Calculated properties

1. chalcopyrite copper gallium sulfide, (1 1 0) surface, 5.7 Å thick film: DFT-PBE ionization energy 5.49 eV
2. In4Sb3As (P-43m), neutral H interstitial, 32-atom cell, from the pure elements: revPBE+D3(BJ) (remark: doubtful: it includes the strain energy of another functional's geometry) formation energy 0.80 eV
3. Ga2SeS (R3m), sheet, 2 layers: PBE+D3(BJ) cleaving energy 0.31 J m-2
4. TiBrCl (P4/nmm), (100) surface, 6.6 Å film: DFT (LDA) electron affinity (EA) 3.66 eV
5. BTaO4 (I41/amd, No. 141): DFT-PBEsol E_f -2.78 eV atom⁻¹
6. cadmium manganese telluride CdMnTe2 (P3m1, No. 156), (11-20) surface, 6.8 Å thick film: DFT-PBEsol (remark: not the ground state) electron affinity (EA) 4.49 eV
7. yttrium scandium aluminum nitride Y2Sc3AlN6 (C2/m, No. 12): DFT (r2SCAN) CBM effective mass 0.28 m_e
8. Hf3SSe5 (P3m1, No. 156), neutral vacant Hf site (Va_Hf) (site 3 of 3), 63 atoms/cell: DFT (LDA) maximum local spin moment 0.000 μB
9. CdZn2S2Se (Imm2, No. 44), (1 0 0) surface, 4.0 Å thick film: GLLB-SC computed band-gap energy 4.06 eV
10. WTeMoO9 (P3m1, No. 156): DFT (r2SCAN) (remark: doubtful: it includes the strain energy of another functional's geometry) E_f -1.75 eV atom⁻¹
11. TiWAsP (Imm2, No. 44): PET-OMAD-S (machine-learned potential) Voigt–Reuss–Hill shear modulus 103.7 GPa, Hill-averaged Young's modulus 260.6 GPa, Poisson's ratio (Voigt–Reuss–Hill average) 0.257, longitudinal acoustic velocity (polycrystalline average) 5.859 km s⁻¹, transverse acoustic velocity vT in polycrystalline form 3.351 km s⁻¹, Debye temperature derived from elastic moduli 447.7 K
12. Na3As (sodium arsenide) (P63/mmc, No. 194): DFT-PBEsol a 5.043 Å, c lattice constant 8.981 Å; vs lab value: a = 5.09, c = 8.98 Å (Na3As type)